First-principles data

1. diamond cubic Si in No. 227, Ruᵢ center, charge -1, spin 1/2, about D2d symmetry, nucleus: Si with 4 Si at 2.36 Å, 6.09 Å from the atom with the most spin, mean of 8 alike: r2SCAN on HSE06 geometries Voronoi atomic spin population ρ 0.000 electrons
2. 4H-SiC, (P_Si + Nᵢ) complex, 4H polytype, charge +1, spin 1/2, on the quasi-cubic site of Si, about C1 symmetry, nucleus: Si with 1 N at 1.72 Å and 3 C at 1.84 to 1.91 Å, 2.53 Å from the atom with the most spin, mean of 2 alike: r2SCAN on HSE06 geometries Voronoi atomic spin population ρ 0.023 electrons
3. baddeleyite-type HfO₂, B_Hf center, charge +1, spin 1, about C1 symmetry, nucleus: Hf with 7 O at 2.03 to 2.20 Å, 4.39 Å from the atom with the most spin: r2SCAN on HSE06 geometries (remark: a lower, rearranged state exists) Voronoi atomic spin population ρ -0.013 electrons
4. alpha-quartz SiO₂, (N_O + Cuᵢ) complex, charge +2, spin 1, about C1 symmetry, nucleus: Si with 3 O at 1.57 to 1.64 Å and 1 N at 1.77 Å, 1.77 Å from the atom with the most spin, mean of 2 alike: DD-PBE0 on HSE06 geometries Voronoi atomic spin population ρ -0.001 electrons
5. β-Si3N4 in P63/m, interstitial Si, charge +3, spin 1/2, about Cs symmetry, nucleus: Si with 3 N at 1.74 to 1.93 Å and 1 Si at 2.46 Å, part of the defect and with the most spin: HSE06 Voronoi atomic spin population ρ 0.566 electrons, PAW-sphere s spin population of the atom 0.148 electrons, p contribution to the site's PAW-sphere spin magnetisation 0.142 electrons, d-orbital spin population in the atom's PAW sphere 0.009 electrons